Calculated properties

F6H8Ni12O14Zn (No. 12) / r2SCAN+U / volume: 8.9 Å³/atom